DFT results

When Cl on C's site next to interstitial F in 4H-SiC (space group P63mc) (4H polytype, charge -1, spin 1/2, on the hexagonal site of C, about C1 symmetry, nucleus: Si with 4 C at 1.85 to 1.88 Å, 2.65 Å from the atom with the most spin) is calculated with HSE06, the local spin population from Voronoi analysis is 0.051 electrons, the N_s↑ − N_s↓ in the atom's PAW sphere is 0.005 electrons, the p contribution to the site's PAW-sphere spin magnetisation is 0.002 electrons and the integrated d spin density inside the atomic PAW sphere is 0.012 electrons.